crystal & symmetry & system & functional & remark & result \\
\hline
beta-Si3N4 & P63/m & Bi on Si's site, charge -1, Bi relaxed off the site, like an interstitial beside a vacancy, no free-carrier scattering, averaged over directions & r2SCAN + T-matrix and Boltzmann transport & this method missed its lab check on dopants that give free carriers; the defect's scattering is probably a little low; this method makes the pure crystal's conductivity far too high & lattice thermal conductivity at 300 K (1e17 defects/cm³) 203 W/(m K); lattice thermal conductivity at 300 K (1e18 defects/cm³) 189 W/(m K); lattice thermal conductivity at 300 K (1e19 defects/cm³) 136 W/(m K); lattice thermal conductivity at 300 K (1e20 defects/cm³) 50.7 W/(m K) \\
TiSi$_2$ & Cmcm & potassium substitutional on silicon, lowest-energy inequivalent site, rich limits bounded by the elemental phases or spontaneous vacancy formation, competing compounds not considered & PBEsol on r2SCAN geometries & not checked against measurements & solution energy (Ti-rich, K from bulk K) 4.49 eV; solution energy (Si-rich, K from bulk K) 5.50 eV \\
C & Fd$\bar{3}$m & magnesium on a lattice site, μ$_{tot}$(q = 0) = 2 μB, μ$_{tot}$(q = -1) = 1 μB & HSE06 hybrid DFT & such energies were too low in their lab check & vertical emission energy if radiative (electron capture at charge 0) 3.08 eV; vertical photoionization energy (electron release from charge -1) 3.33 eV; vertical emission energy if radiative (hole capture at charge -1) 1.97 eV; vertical photoionization energy (hole release from charge 0) 2.22 eV \\
bare monoclinic ZrO2(-111) & - & C atom (in C2F3O2; bonded to 2 O and C) of reacted CF3COOH (split into C2F3O2 (on Zr) and H (on O)), coverage 0.75 per nm² & PBEsol ΔSCF on r2SCAN+rVV10 geometries & its lab check passed, but had no case like this; other products may be lower; less sure, as electrons probably drifted into a level that the hole pulls down & core-level C 1s binding energy (from the vacuum level of the adsorbate-free surface, calibrated to one measured line) 293.85 eV \\
clean (100) facet of the cubic polymorph of TaN (distorted structure) & - & surface Ta atom (bonded to 5 N, and to N of the adsorbate; 0.5 Å below the adsorbate-free surface's top heavy atom; one of 3 alike) beside intact adsorbed ZrCp(NMe2)3, adsorption density 0.65 nm⁻² & RPBE ΔSCF on r2SCAN+rVV10 geometries & its lab check passed, but had no case like this; the thin slab distorts; the surface is metastable, as it has a lower form; the slab is probably too thin, so it may be 0.4 eV off; its calibration, in a metal, may not carry over & core-level Ta 4f7/2 binding energy (from the Fermi level, calibrated to one measured line) 23.79 eV \\
amorphous phase of In-Ga-Zn-O with 2:1:2 cation stoichiometry & - & Ga atom (bonded to 4 O; to 5 O without the defect; 2.21 Å from the defect) at an O vacancy (charge 0; the missing O was bonded to 2 In and 2 Ga; nearest metals In at 1.9 Å, Ga at 2.1 Å, Ga at 2.2 Å, In at 2.4 Å and Zn at 2.9 Å) & r2SCAN meta-GGA & not checked against measurements; a learned potential made the glass; it may ionize in a larger cell; with the core hole its sign may differ & initial-state Ga 1s binding-energy shift (relative to its element's mean in the defect-free film) 0.36 eV; initial-state Ga 1s binding-energy shift (relative to the same atom without the defect) 0.29 eV \\
amorphous phase of In-Ga-Zn-O with 3:1:1 cation stoichiometry & - & Zn atom (bonded to 4 O at 1.90 to 2.29 Å), defect-free, melt-quenched sample 7 & LAK on r2SCAN geometries & such values missed their lab check; a learned potential made the glass & quadrupole coupling C_Q of ⁶⁷Zn 38.6 MHz \\
amorphous In-Ga mixed oxide with a molar In-to-Ga ratio of 3:1 & - & In atom (bonded to 5 O; 3.85 Å from the defect) at interstitial H (charge -1; as H on metal; nearest metals In at 1.9 Å, In at 2.0 Å, Ga at 2.7 Å, In at 3.2 Å and In at 3.2 Å) & r2SCAN meta-GGA & not checked against measurements; a learned potential made the glass; usually not the lowest form at this charge; includes a lasting rearrangement of the glass; without the cell's charged background, about 0.2 eV higher per unit of positive charge; with the core hole its sign may differ & initial-state In 1s binding-energy shift (relative to its element's mean in the defect-free film) -0.18 eV; initial-state In 1s binding-energy shift (relative to the same atom without the defect) -0.03 eV \\
corundum (Al$_2$O$_3$) & - & complex formed by a hafnium substitutional on aluminum and interstitial oxygen, charge 0, spin 1/2, about C1 symmetry, nucleus: Al with 7 O at 1.88 to 2.12 Å, 1.98 Å from the atom with the most spin & HSE06 hybrid DFT & this charge is never the stable one; the sign means little, as η is near 1 & quadrupole coupling eQVzz/h of ²⁷Al -2.30 MHz; field-gradient asymmetry η 0.92 \\
MoSi$_2$ & I4/mmm & vacancy-assisted beryllium migration, occupying the Si lattice site, associated with a missing Si atom & optB86b-vdW on r2SCAN geometries & not checked against measurements; activation energies built on it missed their lab check & migration barrier (within the (001) plane) 0.50 eV; upper bound on the migration barrier (in all three dimensions) 1.42 eV; top of the highest hop in which the guest moves (above the lowest guest-vacancy pair) 0.50 eV \\
amorphous Ga-Zn mixed oxide with a molar Ga-to-Zn ratio of 1:1 & - & Ga atom (bonded to 4 O at 1.84 to 1.92 Å), defect-free, melt-quenched sample 3 & LAK on r2SCAN geometries & such values missed their lab check; a learned potential made the glass & quadrupole coupling C_Q of ⁷¹Ga 13.2 MHz \\
Si & - & bromine on a lattice site, net charge +2, 1 unpaired e⁻, 1E20 defects/cc, free-carrier scattering omitted & PBEsol (partly with r2SCAN force constants) + T-matrix and Boltzmann transport & the same calculation in r2SCAN missed its lab check on dopants that give free carriers; leaves out scattering by the defect's spin or reorientation; from a small supercell, whose images affect the defect strongly & reduction of the lattice thermal conductivity at 300 K 60 %; added thermal resistivity at 300 K 11 m K/kW \\
aqueous conversion of [Pd(C5H7O2)(OH)(H2O)] (square planar, singlet, ligand bound by 2 carbonyl O) to [Pd(C5H7O2)(OH)(H2O)2] (square planar, singlet, ligand bound by 1 C) & - & balanced by liquid water; ligand, in any protonation state: acetylacetonate & LC-ωPBE-D3(BJ)/SMD//B3LYP-D4 with no outer waters & not checked against measurements & standard Gibbs energy change at 25 °C 28.4 kJ/mol \\
metal-ferroelectric-metal stack of (111)-oriented Pca2_1 Hf$_{0.5}$Zr$_{0.5}$O$_2$ and Rh(111) electrodes at zero bias & - & 6 cation planes thick, ordered alloy, fcc Rh strained to fit the film, abrupt single-domain model, polarization counted from cubic fluorite, with 1 O added for each outermost cation at its top interface & r2SCAN+rVV10 & not checked against measurements & difference between the polarities in the two interfaces' mean electron barrier (polarized up minus down) 0.07 eV; energy difference between the polarities (polarized up minus down) -0.61 J/m²; voltage on the top electrode that makes both polarities equally stable (to first order) 0.97 V \\
wz-CdS (P6_3mc) with 1.39% I substitution on the S sublattice, 2.8×10²⁰ cm⁻³ & - & periodic doping, neutral charge state, lattice vectors held at pristine r2SCAN+rVV10 values, SOC off & r2SCAN meta-GGA & not checked against measurements & dopant scattering potential for electrons (rms matrix element times cell volume, between states 0.31 Å⁻¹ apart and 0.46 eV from the band edge) 110 eV Å³ \\
amorphous TiSi2O6 & - & one Xe atom, at one cell's bottleneck, in a ring of 4 Ti, 4 Si and 8 O atoms, centred 1.49 Å from the nearest atom of the undisturbed glass, closest contact Xe to O 2.76 Å, at the transition state & r2SCAN+rVV10 & a learned potential made the glass; bonds of the glass change & Bader charge of Xe 0.14 e; largest displacement of an atom of the glass 1.47 Å; strain energy of the glass 2.11 eV \\